Calculated properties

[RPBE] tantalum (space group Im-3m), hydrostatic tensile loading: negative pressure −P at an average linear strain of 0.8% = 4.28 GPa, negative pressure −P at an average linear strain of 2% = 9.96 GPa, negative pressure −P at an average linear strain of 4% = 17.7 GPa, negative pressure −P at an average linear strain of 6% = 23.5 GPa
[r2SCAN+rVV10] α-cristobalite SiO₂(101) at a single-silanol coverage of 4.9 groups/nm², etch step (*O)2SiCl2 + HF(g) → (*O)SiCl2F + *OH (HF breaking the Si-O back bond; once the site has reacted with 1 HCl), computational cell spanning 1.63 nm² in the surface plane: d(Si–F) of the new bond in the product = 1.58 Å, d(O–H) of the new bond in the product = 0.97 Å
[RPBE//rev-vdW-DF2] the reaction cyclo[CH(SiH3)CHCHCHCH]* → (Cp)* + SiH3* on Si-terminated TiSi(210) (axes b < c < a): Ea from the adsorbed reactant = 0.38 eV, TS energy vs. gas-phase reactant = 0.04 eV
[RPBE ΔSCF on r2SCAN+rVV10 geometries] clean Rh(111), surface Rh atom (bonded to 9 Rh, and to O of the adsorbate; 0.1 Å above the adsorbate-free surface's top heavy atom) beside intact adsorbed AlMe2(OiPr), adsorbed at an areal density of 1.01/nm² (remark: its lab check passed, but had no case like this; partly dissociated, with a bond stretched by over 18%; at best metastable, as a reacted form is lower): Rh 3d5/2 core-level binding energy (CLBE, Fermi-level reference, aligned to one measured peak) = 307.14 eV, Rh 3d5/2 chemical shift referenced to the substrate's own Rh 3d5/2 line = -0.08 eV
[HSE06 on r2SCAN+rVV10 geometries] free-standing (110) slab of tetragonal (P42/nmc) ZrO₂ with 8 cation layers, bare slab, Miller indices for a 3.6 × 3.6 × 5.2 Å cell (remark: not checked against measurements; it may have no barrier to the lower form; only metastable; the k-mesh can miss a band edge): VBM depth below the mean vacuum level of the two faces = 8.16 eV, electron affinity E_vac − EC (avg. of both sides) = 3.39 eV, calculated energy band gap (counting any surface states) = 4.77 eV
[r2SCAN + a Boltzmann size-effect model] tetragonal tin monophosphide, (101) surface orientation, in-plane transport direction orthogonal to [010], no grain boundaries, purely diffuse surface scattering (remark: not checked against measurements; its bulk resistivity comes from a calculation that missed its lab check): thin-film resistivity at 295 K and 5 nm thickness = 108 μΩ cm, thin-film resistivity at 295 K and 10 nm thickness = 73.6 μΩ cm, thin-film resistivity at 295 K and 20 nm thickness = 55.3 μΩ cm
[r2SCAN+rVV10] Al₀.₆₇Sc₀.₃₃N, layered hexagonal, buckling suppressed by constraint, Hf dopant on 6.25% and compensating V_cation on 2.08% of cation sites, stress-free, Al₂₈Sc₁₆Hf₃N₄₈ SQS supercell, one configuration (remark: not checked against measurements): energy difference from the wurtzite phase, E − E_wurtzite = 48.8 meV per formula unit
[HSE06 on r2SCAN+rVV10 geometries] polar orthorhombic (space group No. 29) Hf₀.₅Zr₀.₅O₂ co-substituted with Y (3.12% of cation sites) and Ga (3.12% of cation sites) plus compensating O-site vacancies (1.56% of O sites), at zero stress, one Hf₁₅Zr₁₅YGaO₆₃ SQS realization, spatially uniform switching, roles of polar and spacer layers exchanged (remark: the band's highest image may be no saddle; another path to the same state is lower): calculated energy band gap (at the transition state) = 5.06 eV